compound & symmetry & case & functional & remark & result \\
\hline
CaCoGa$_4$ intermetallic & P2$_1$/m, no. 11 & neutral Ca self-interstitial, 24-atom supercell & PBEsol & - & N(E) within ~0.4 eV of E$_F$ 0.430 states/eV per atom \\
Cd$_5$S$_3$SeTe(100) surface & Imm2, no. 44 & 8.5 Å thick & mBEEF & - & electron affinity χ 4.18 eV \\
GaAlNP(11$\bar{2}$0) surface & P3m1, no. 156 & 7.0 Å thick & WC & doubtful: it includes the strain energy of another functional's geometry & γ$_{surf}$ 0.54 J m-2 \\
hafnium nickel silicide HfNi$_2$Si$_2$ & I4/mmm, no. 139 & Cd atom occupying a Hf lattice site, on 1 of 5 sublattice sites & PBEsol & - & N(E) within ~0.4 eV of E$_F$ 0.519 states/eV per atom \\